| compound | symmetry | system | method | result |
|---|---|---|---|---|
| TaMoCo4Al2 intermetallic | P4/mmm | biaxially strained by -1.5% in the (001) plane | r2SCAN | density of states within about 0.2 eV of the Fermi energy 0.284 states/eV per atom; spin polarization near EF 92.65 %; largest atomic spin magnetic moment 1.241 μ_B |
| ordered Al0.5Ga0.5N | P3m1 | +2.4% axial strain in the [11-20] direction | HSE06 | a-axis length 3.131 Å; cell length c 15.30 Å; D_calc 4.707 g cm⁻³; nearest-neighbor distance averaged over all atoms 1.908 Å; smallest first-neighbour distance of gallium 1.929 Å; distance from gallium to the furthest atom in its first coordination sphere 1.958 Å |
| Be2Cd3SSe4 | I-4m2 | biaxially strained by +3% in the (001) plane | mBJ | orientationally averaged effective hole mass (harmonic average) 0.529 m_0 |
| Mn4CoAl5 intermetallic | P4/mmm | biaxially strained by +0.5% in the (001) plane | r2SCAN | atomic volume 13.0 Å³ per atom |
| MnCu14Al intermetallic | P4/mmm | - | r2SCAN | c13 134.3 GPa; c33 189.4 GPa; c44 92.20 GPa; largest atomic spin magnetic moment 4.061 μ_B; Poisson's ratio νH in the Hill approximation 0.333; longitudinal sound speed in the polycrystalline material 5.187 km s⁻¹ |
| calcium zinc telluride (Ca2ZnTe3) | Immm | - | PET-OMAD-S (machine-learned potential) | enthalpy of formation -1.08 eV/atom |
| Ti5Zr intermetallic | Amm2 | - | PBEsol | density of states within about 0.2 eV of the Fermi energy 1.203 states/eV per atom |
| ordered Sn1.5Si0.5C3 | R3m | - | r2SCAN+rVV10 | atomic volume 13.3 Å³ per atom |